Computed values

1. Pb2HfNbO6 (I4/mmm): CHGNet 0.3.0 (machine-learned potential) volume per atom 14 Å³/atom